The etch step (*O)3SiF + HCl(g) + H2O(g) → (*O)2SiClF + *OH + H2O(g) (HCl breaking the Si-O back bond, with H2O as the proton's relay) on α-cristobalite SiO2(101) with 4.9 single silanols per nm² (1.63 nm² cell) was studied in transition-state theory on HSE06-D3(BJ)//r2SCAN+rVV10 (remark: r2SCAN+rVV10 missed its lab check on barriers; a lower adsorbed state, with the proton already passed, may exist; the products lie above the transition state), where its log10(k/s⁻¹) for barrier crossing from the adsorbed state at 25 °C equals -16.2, its log10(k/s⁻¹) for barrier crossing from the adsorbed state at 250 °C equals -3.7 and its log10(k/s⁻¹) for barrier crossing from the adsorbed state at 600 °C equals 2.9.